First-principles data

Task: estimate the rev-vdW-DF2 result for scission of chemisorbed Ru(OH) into adsorbed RuO and adsorbed H on CsCl-type RuSi(110) with Ru/Si termination.
Answer: O-H distance in the transition state (breaking bond) 1.50 Å, magnitude of the transition state's imaginary frequency (rigid slab) 1019 cm-1, net Bader charge on the adsorbate in the transition state -0.93 e and zero-point correction to the forward barrier -0.16 eV

Task: estimate the rev-vdW-DF2 result for an adatom of Au on free-standing monolayer MoS2 (2H) under 4% biaxial tension (remark: not checked against measurements).
Answer: formation energy when neutral (from fcc Au) 2.43 eV